DFT results

r²SCAN gives HoGa<sub>6</sub> intermetallic (P4/nbm, No. 125) a lightness in the CIE L*a*b* color space of 84, a CIELAB a* of 2, a color parameter b* of -2 and a CIELAB chroma C* of 3. r²SCAN gives ordered Hf<sub>0.5</sub>Ti<sub>1.5</sub>As (I4mm, No. 107) (remark: metallic, and in good metals electrons carry most of the heat) a Pugh's ratio B/G of 2.07, a v<sub>l</sub> of 5.55 km/s, a shear wave velocity of 3.01 km/s, a Debye sound velocity v<sub>D</sub> of 3.36 km/s, a Debye temperature of 392 K and a theoretical minimum κ<sub>L</sub> of 0.99 W m-1 K-1.